Computed values

trigonal TaNb3Se8 (tantalum niobium selenide) (space group P-3m1, No. 164); HSE12s (remark: doubtful: it includes the strain energy of another functional's geometry); enthalpy of mixing ΔH_mix from the P-3m1 end members TaSe2 and NbSe2: -1.742 meV atom⁻¹